First-principles data

Task: estimate the rev-vdW-DF2//r²SCAN+rVV10 result for the reaction O-H* + HfCp(NMe2)3 → O-Hf(C5H5)(NMe2)2* + HNMe2 (HfCp(NMe2)3 = (cyclopentadienyl)tris(dimethylamido)hafnium) at a full inhibitor layer of acetic acid (bound by AcOH + OH* → C2H3O2* + H2O; 3.4 per nm²), less one molecule per cell, on a-SiO2 (4.1 OH/nm²) (1.45 nm² periodic slab model) (remark: not checked against measurements; one patch of a glass that a learned potential made; the slab has a lower form).
Answer: energy change of reaction from isolated reactants to adsorbed products -1.36 eV and E(separated products) − E(separated reactants) -1.07 eV